At the r2SCAN meta-GGA level, monoclinic YPb<sub>2</sub>NbO<sub>6</sub> (space group No. 12) shows a lowest ω<sub>opt</sub>(Γ) (< 0 if imaginary) of -59.53 1/cm, a mean electronic dielectric constant ε<sub>∞</sub> of 5.914 and a n<sub>∞</sub> (orientational average) of 2.432.

According to DFT (PBEsol), hexagonal Hf<sub>2</sub>InN (space group No. 194) ((11-20) plane strained biaxially by +2%) has a lowest ω<sub>opt</sub>(Γ) (< 0 if imaginary) of 46.79 1/cm.

According to DFT (PBEsol), rhombohedral Zr<sub>2</sub>AsP (space group No. 160) has a lowest ω<sub>opt</sub>(Γ) (< 0 if imaginary) of 172.4 1/cm.

At the MACE-MPA-0 (machine-learned potential) level, hexagonal Y<sub>2</sub>AgAuTe (space group No. 187) (at 1.5 GPa) shows a lowest ω<sub>opt</sub>(Γ) (< 0 if imaginary) of 48.59 1/cm.